Computed values

Q: What does MS-B86bl give for TiVP in Pmmn (remark: doubtful: it includes the strain energy of another functional's geometry)?
A: The formation energy is -1.1 eV per atom.

Task: estimate the HSE06 result for Ge3 Ta1 Ti2 in P2/m.
Answer: formation energy -0.3 eV per atom

Q: What does MS0 give for Ba1 Li1 Mg2 in P4/mmm?
A: The formation energy is 0.2 eV per atom.

Task: estimate the r2SCAN result for Ag1 Cd1 Sn2 Sr1 in I-4m2.
Answer: formation energy -0.4 eV per atom

Task: estimate the HSE06 result for SrAg2GaSn in Imm2.
Answer: formation energy -0.3 eV per atom

Task: estimate the OFR2 result for Ge1 Ru1 Zn2 in P6_3/mmc.
Answer: formation energy -0.1 eV per atom

Task: estimate the OFR2 result for ordered Ba0.5Sr0.5SnSe2 in P2/m.
Answer: formation energy -1.3 eV per atom

Task: estimate the PET-MAD-S 1.6 (machine-learned potential) result for ordered Cd0.4Zn0.6S0.2Te0.8 in R3m.
Answer: formation energy -0.6 eV per atom

Q: What does r2SCAN+rVV10 give for Au2 Hf5 Nb1 in P-4m2?
A: The formation energy is -0.3 eV per atom.

Q: What does PBEsol give for Ca1 Co4 Ge4 Yb1 in Cmmm (remark: doubtful: it relaxed to a cell whose proportions differ from the given one's by over 8%)?
A: The formation energy is -0.6 eV per atom.

Task: estimate the HSE06 result for Mo1 Ni3 in Pmmm (remark: doubtful: it includes the strain energy of another functional's geometry).
Answer: formation energy 0.2 eV per atom

Task: estimate the r2SCAN result for Cd1 Ga1 Ni1 in Amm2.
Answer: formation energy -0.1 eV per atom